Relaxed structures from a DFT study of the aqueous cleavage of the Ge-Si bond of GeH2(SiH3)-SiH3 (a cluster model of SiGe) by water; 2 further explicit waters

They can include metastable forms and fragments. Learned potentials proposed many of the starting structures.

The reactants' complex (1 Ge, 14 H, 3 O and 2 Si atoms, singlet), relaxed in B3LYP-D4 in a continuum of water:
20
pbc="F F F"
Si 2.911 0.925 0.242
Ge 1.052 -0.118 1.328
Si -0.851 1.329 1.336
O 0.189 -0.605 -2.399
O -2.313 -2.317 0.546
O -2.477 -0.649 -1.67
H 2.539 1.282 -1.153
H 3.291 2.169 0.961
H 4.09 0.021 0.201
H 0.715 -1.441 0.604
H 1.435 -0.475 2.782
H -1.225 1.695 -0.054
H -2.019 0.689 1.993
H -0.519 2.576 2.075
H 0.6 0.273 -2.357
H 0.634 -1.111 -1.7
H -2.379 -1.709 -0.228
H -1.399 -2.214 0.851
H -2.738 0.246 -1.406
H -1.534 -0.565 -1.95

The products' complex (1 Ge, 14 H, 3 O and 2 Si atoms, singlet), relaxed in B3LYP-D4 in a continuum of water:
20
pbc="F F F"
Si -1.46 -0.785 1.274
Ge 0.819 -1.34 0.801
Si -0.944 -0.582 -2.861
O 1.294 -0.194 -0.562
O 0.871 1.903 2.858
O 0.886 2.396 0.114
H -1.753 -1.138 2.687
H -2.369 -1.548 0.383
H -1.675 0.668 1.071
H 1.784 -1.054 1.972
H 1.044 -2.769 0.27
H 0.283 -0.087 -3.528
H -0.687 -1.889 -2.211
H -2.004 -0.764 -3.888
H -0.005 2.613 -0.199
H 2.162 -0.41 -0.938
H 0.863 2.085 1.889
H 1.265 1.021 2.932
H -1.419 0.401 -1.86
H 1.047 1.471 -0.203

An intermediate (1 Ge, 14 H, 3 O and 2 Si atoms, singlet), relaxed in B3LYP-D4 in a continuum of water:
20
pbc="F F F"
Si -0.682 -0.342 2.307
Ge -2.064 -1.298 0.599
Si 1.987 1.73 -0.078
O -1.267 -0.843 -1.077
O 1.169 -1.671 -1.223
O -1.047 1.659 -1.341
H -0.86 1.127 2.326
H -1.11 -0.925 3.604
H 0.729 -0.698 2.031
H -3.463 -0.699 0.415
H -2.064 -2.828 0.504
H 2.289 1.953 1.4
H 2.642 0.343 -0.165
H 3.181 2.498 -0.64
H -0.312 -1.197 -1.177
H -1.211 0.188 -1.24
H 1.703 -0.921 -0.884
H 1.483 -1.815 -2.13
H -0.996 1.95 -2.266
H -0.107 1.791 -0.966
